Computed values

| compound | case | theory | remark | bond-averaged Cl-Ta ICOHP for added Cl atoms with Ta coordination number 1 [eV] | ⟨ICOBI⟩(Cl–Ta), added Cl, CN_Ta = 1 |
|---|---|---|---|---|---|
| OH-terminated a-Ta2O5 with 4.7 HCl/nm² adsorbed (rearranged structure) | 1.27 nm² slab cell | r2SCAN+rVV10 | a rebuilt layer, which a real surface needn't reach; from a provisional projection; one patch of a glass that a learned potential made; the starting surface has a lower form | -4.55 | 0.75 |